| formula | space group | method | V/N [Å^3/atom] |
|---|---|---|---|
| Ge2Sc2STe4 | No. 8 | r²SCAN | 28.3 |